First-principles data

4H-SiC, O_C-Si_C associate, 4H polytype, charge 0, on the C site with 4 Si at 1.89 Å, atom: Si with 4 Si at 2.17 to 2.21 Å, part of the defect by HSE06 ΔSCF on r2SCAN geometries (remark: such values missed their lab check; the frozen core may make Si's shifts 10 to 20% too large) -> Si 2p XPS chemical shift vs. the mean of all silicon sites in the defect-free crystal -2.82 eV